First-principles data

monoclinic (P21/c) ZrO2 with Gd on 12.5% of the cation sites and compensating vacancies on 3.12% of the O sites, clamped to the polar phase's (001) plane at +2% biaxial strain, in its own lowest orientation, one quasi-random Zr28Gd4O62 cell | r²SCAN+rVV10 | mean Z* of Gd 4.00 e | mean Z* of Zr 5.24 e | mean Z* of O -2.62 e